Computed values

HfMg2Zn3, slab model of the (101) surface, slab thickness ca. 12 Å, Miller indices {310} referred to the underlying cubic lattice | r2SCAN-L | vacuum work function: 4.00 eV
PbRb4SnZn2 (space group Amm2), V_Rb (q = 0) (site 1 of 2), 32 atoms/cell | HSE06 | theoretical largest energy gap near the Fermi level: 0.533 eV | maximum site-projected spin moment: 0.081 μB
Ca3ZnO4 (space group Cmmm) | r²SCAN | unit-cell parameter a: 6.578 Å | unit cell dimension b: 9.407 Å | cell length c: 3.314 Å
FrKCl2 (space group R-3m), neutral Li interstitial, 28-atom cell | LDA (remark: doubtful: the moment doesn't fit the electron count, so bands are partly filled on this k-mesh) | net magnetic moment of the simulation cell (spin only): 0.680 μB | maximum site-projected spin moment: 0.031 μB
Pt2PdSn6 (space group P-3m1), (10-10) surface, 3.9 Å film | LDA (remark: doubtful: it includes the strain energy of another functional's geometry) | γ_surf: 1.02 J/m2
Mo2TaW2 (space group R-3m), vanadium replacing W, 1-in-14 replacement | r²SCAN | mean density of states in a window of roughly ±0.4 eV centred on E_F: 0.429 states/eV per atom
FeRh5Ga4 (space group P4/mmm), (110) surface, 6.3 Å film | AM05 (remark: doubtful: it includes the strain energy of another functional's geometry) | γ_surf: 1.76 J/m2
I5In4Tl (space group Immm) | MACE-MPA-0 (machine-learned potential) | average volume per atom: 44.4 Å^3/atom
Sc4NiPt3Se14 (space group R-3m) | LDA (remark: doubtful: it includes the strain energy of another functional's geometry) | ΔE_mix vs. Fd-3m Sc2Ni2Se7 and Fd-3m Sc2Pt2Se7: 4.636 meV/atom
AgAlCuGaTe4 (space group C2) | GAM (remark: doubtful: it includes the strain energy of another functional's geometry) | ΔE_mix vs. I-42m Cu2GaAlTe4 and I-42m Ag2GaAlTe4: 3.860 meV/atom
t-hafnium(IV) oxide | SevenNet-l3i5 (machine-learned potential) | second-order elastic constant C44: 8.07 GPa | isotropic Poisson ratio (VRH): 0.371 [observed: HfO2 (phase not stated): Poisson's ratio 0.2]
TaMo3Se6Te2 (space group P1), neutral Mo interstitial, 24-atom cell, from the pure elements | r2SCAN+rVV10 (remark: doubtful: the cells may differ in a second way, such as a distortion that only some of them made, so their differences needn't come from the stated change) | energy of formation: 1.50 eV
Ti6CuZn (space group P4/mmm), neutral N interstitial, 32-atom cell, from the pure elements | HSE06 (remark: doubtful: it includes the strain energy of another functional's geometry) | energy of formation: -2.79 eV
Pd3SSeTl2 (space group R3m) | PBEsol | speed of sound (longitudinal, polycrystalline): 3.061 km s⁻¹ | transverse elastic wave velocity in the polycrystal: 1.378 km s⁻¹ | Debye temperature from elastic constants: 171.1 K
CaGaRhSr (11-20) (space group R3m), 8.5-Å-thick slab | r²SCAN | mean nearest-neighbour (NN) spacing: 2.688 Å | geometric slab thickness excluding atomic radii: 6.617 Å | shortest interatomic distance d_min: 2.370 Å
As2AuPdSr (space group P4/nmm) | PBEsol | average volume per atom: 20.3 Å^3/atom
4H-SiC (space group P63mc), Ag substituting for Si (site 1 of 2), 2.78% Ag | MS2 (remark: doubtful: the moment doesn't fit the electron count, so bands are partly filled on this k-mesh) | net magnetic moment of the simulation cell (spin only): 1.217 μB | maximum site-projected spin moment: 0.178 μB
Ag2Co2Nb3Ru5 (space group Pm), Nb_Co (q = 0) (next to 1 Co, 4 Nb and 7 Ru), 24-atom cell, chemical potentials of the pure elements | r²SCAN (remark: doubtful) | energy of formation: 0.44 eV
TiNi2Si6 (space group P-3m1) | PET-OMat-S (machine-learned potential) | average volume per atom: 14.4 Å^3/atom
Sc3Pd2 (space group P4/mmm), (110) surface, 9.2 Å film | HSE06 | vacuum work function: 3.36 eV
Cr3Si (trichromium silicide) (space group Pm-3n), Pd_Si, 1-in-8 replacement | PBEsol | mean density of states in a window of roughly ±0.4 eV centred on E_F: 0.703 states/eV per atom
B4Co4Fe3Ni (space group Cmm2), Mn_Fe (next to 4 B, 8 Co, 1 Fe and 2 Ni), 1-in-9 replacement | r2SCAN+rVV10 | mean density of states in a window of roughly ±0.4 eV centred on E_F: 0.536 states/eV per atom | spin polarisation near the Fermi level: -50.35 % | net magnetic moment of the simulation cell (spin only): 39.05 μB | maximum site-projected spin moment: 2.907 μB
Ti5TaAl6 (space group Cmmm), neutral Ti vacancy (next to 8 Al, 1 Ta and 3 Ti), 36-atom cell | HSE06 | mean density of states in a window of roughly ±0.4 eV centred on E_F: 0.546 states/eV per atom
AgAu8In2 (space group Immm) | PBEsol | incompressibility: 134 GPa
C2Hf4N3Zr (100) (space group C2/m), 18.6-Å-thick slab | PET-OMAD-S (machine-learned potential) | γ_surf: 3.05 J/m2
SnTi3 (space group Pmmn) | BEEF-vdW | heat of formation: -0.26 eV per atom
AsS2Sc4Si (space group P2/m), Zn_Si, 1-in-4 replacement | PBEsol | mean density of states in a window of roughly ±0.4 eV centred on E_F: 0.359 states/eV per atom
AuBaPd2 (10-10) (space group R-3m), 8.0-Å-thick slab | PBEsol | vacuum work function: 3.76 eV
Ti4Zn (space group I4/mmm), Ti_Zn (q = 0), 25 atoms/cell | r²SCAN | average outward movement of the atoms coordinating the defect site: 0.007 Å | largest displacement of a host atom: 0.054 Å
CoIrLa6 (space group R-3), Ni_Co, 1-in-4 replacement | SG4 | mean density of states in a window of roughly ±0.4 eV centred on E_F: 1.210 states/eV per atom
Ga4InRhY (space group P4/mmm), V_Y (q = 0), 28 atoms/cell | r²SCAN | mean density of states in a window of roughly ±0.4 eV centred on E_F: 0.317 states/eV per atom
MgMoF6 (space group C2/m), O substituting for F (site 1 of 2), 1 in 24 | r2SCAN+D3(BJ) | unit-cell parameter a: 4.994 Å | unit cell dimension b: 8.262 Å | cell length c: 4.994 Å | average distance from the dopant site to its 2 nearest neighbors: 1.873 Å | lattice volume change on a per-atom basis: -0.137 %